Simulation summary

r2SCAN+rVV10 run on (0001)-oriented wurtzite-type AlN between Ru(0001) electrodes at zero bias, 8 cation planes thick, hcp Ru strained to fit the film, abrupt single-domain model, planes counted from the interface that the polarization points away from (remark: not checked against measurements) finished: density of states at the Fermi level in cation plane 1 = 0.0063 per eV per cation, density of states at the Fermi level in cation plane 2 = 0.00060 per eV per cation, density of states at the Fermi level in cation plane 3 = 6e-05 per eV per cation, density of states at the Fermi level in cation plane 4 = 1.2e-05 per eV per cation, density of states at the Fermi level in cation plane 5 = 2.5e-05 per eV per cation, density of states at the Fermi level in cation plane 6 = 0.00036 per eV per cation